DFT results

r2SCAN run on Li5HF4 in No. 166 finished: direction-averaged hole mass mh (harmonic mean) = 1.559 mₑ
TASK run on ThCdNAs in R-3m finished: direction-averaged hole mass mh (harmonic mean) = 0.495 mₑ
r2SCAN run on Be2Zn2STe3 in No. 25 finished: direction-averaged hole mass mh (harmonic mean) = 0.319 mₑ
PBEsol run on Zn2SO in No. 6 finished: direction-averaged hole mass mh (harmonic mean) = 0.413 mₑ, G_VRH = 35.66 GPa, E_Hill = 95.98 GPa, highest phonon frequency at q = 0 for the cell used in the calculation = 485.7 cm⁻¹, alloy formation enthalpy from the R3m parent compounds ZnO and ZnS = 69.63 meV per atom, Poisson's ratio (Voigt–Reuss–Hill average) = 0.346
SCAN run on Ga2AlP2As in No. 119 finished: direction-averaged hole mass mh (harmonic mean) = 0.242 mₑ
LDA run on NaAgTe in No. 67 finished: direction-averaged hole mass mh (harmonic mean) = 2.393 mₑ, G_VRH = 9.09 GPa, E_Hill = 24.38 GPa, Poisson's ratio (Voigt–Reuss–Hill average) = 0.341, longitudinal wave velocity of the polycrystalline aggregate = 2.728 km s⁻¹
AM05+SOC run on LiBeZrAu in No. 216 (remark: doubtful) finished: direction-averaged hole mass mh (harmonic mean) = 0.851 mₑ
r2SCAN run on Na2SnGeCl6 in No. 146 finished: direction-averaged hole mass mh (harmonic mean) = 1.862 mₑ, highest phonon frequency at q = 0 for the cell used in the calculation = 295.4 cm⁻¹, alloy formation enthalpy from the R3c parent compounds NaGeCl3 and NaSnCl3 = 2.440 meV per atom
PBEsol run on Lu2Zn2AsSbO2 in No. 99 (remark: doubtful) finished: direction-averaged hole mass mh (harmonic mean) = 0.260 mₑ
PBEsol run on LaYCu2O4 in No. 164 (remark: doubtful) finished: direction-averaged hole mass mh (harmonic mean) = 2.389 mₑ
r2SCAN run on CsCaLaI6 in No. 149 (remark: doubtful: two programs disagree under PBEsol) finished: direction-averaged hole mass mh (harmonic mean) = 3.373 mₑ
PBEsol run on Li2ZnSiS4 in I-42m finished: direction-averaged hole mass mh (harmonic mean) = 1.160 mₑ, G_VRH = 21.33 GPa, E_Hill = 56.11 GPa, C11 = 74.60 GPa, C12 = 51.27 GPa
LDA run on ScAlN2 in No. 160, at 8 GPa (remark: doubtful) finished: direction-averaged hole mass mh (harmonic mean) = 3.501 mₑ
GLLB-SC run on SrSeS in No. 63 finished: direction-averaged hole mass mh (harmonic mean) = 0.766 mₑ
LDA run on KRbS in No. 194 finished: direction-averaged hole mass mh (harmonic mean) = 0.613 mₑ
HSE06 run on Zn2GeSiSb4 in No. 82 finished: direction-averaged hole mass mh (harmonic mean) = 0.115 mₑ
OFR2 run on CsRbSeF6 in No. 156 (remark: doubtful) finished: direction-averaged hole mass mh (harmonic mean) = 6.251 mₑ
r2SCAN run on HgGa2Se2 in No. 166 finished: direction-averaged hole mass mh (harmonic mean) = 0.389 mₑ
PBEsol run on SrTaNO2 in No. 46 finished: direction-averaged hole mass mh (harmonic mean) = 0.474 mₑ
r2SCAN run on Cs4CuBr3 in No. 65 (remark: doubtful) finished: direction-averaged hole mass mh (harmonic mean) = 2.613 mₑ
LDA run on Ac4N2O2BrCl in No. 21 (remark: doubtful) finished: direction-averaged hole mass mh (harmonic mean) = 1.329 mₑ
rVV10 run on Sn2HfS3Se3 in No. 156 finished: direction-averaged hole mass mh (harmonic mean) = 0.694 mₑ, G_VRH = 19.37 GPa, E_Hill = 49.16 GPa, C11 = 110.4 GPa, C12 = 28.75 GPa
vdW-DF-cx run on ScInN2 in No. 166 finished: direction-averaged hole mass mh (harmonic mean) = 0.411 mₑ
PBEsol run on LiScSSe in No. 156 finished: direction-averaged hole mass mh (harmonic mean) = 0.393 mₑ, G_VRH = 12.73 GPa, E_Hill = 35.26 GPa, C11 = 103.8 GPa, C12 = 32.02 GPa
rev-vdW-DF2 run on Sb2S2Se in No. 166 finished: direction-averaged hole mass mh (harmonic mean) = 0.352 mₑ, G_VRH = 23.48 GPa, E_Hill = 58.08 GPa, C11 = 91.16 GPa, C12 = 28.33 GPa
r2SCAN run on Ga4PAsSb2 in No. 38 finished: direction-averaged hole mass mh (harmonic mean) = 0.086 mₑ
PBEsol run on Ba3Sr3B2P2O6 in No. 187 (remark: doubtful) finished: direction-averaged hole mass mh (harmonic mean) = 0.907 mₑ
r2SCAN run on Mg4HgZnO6 in P-3m1 finished: direction-averaged hole mass mh (harmonic mean) = 1.288 mₑ, median energy of optical transitions = 8.408 eV
PBEsol run on Ag2B2Te2SSe in No. 5 finished: direction-averaged hole mass mh (harmonic mean) = 0.360 mₑ, highest phonon frequency at q = 0 for the cell used in the calculation = 631.9 cm⁻¹
r2SCAN run on Hg3Zn5S8 in P3m1 finished: direction-averaged hole mass mh (harmonic mean) = 0.453 mₑ
r²SCAN+D3(BJ)-ATM run on Ca2AlNbO6 in No. 225 finished: direction-averaged hole mass mh (harmonic mean) = 1.147 mₑ, highest phonon frequency at q = 0 for the cell used in the calculation = 915.6 cm⁻¹
WC run on Pb2HgSSe2 in No. 156 (remark: doubtful) finished: direction-averaged hole mass mh (harmonic mean) = 0.201 mₑ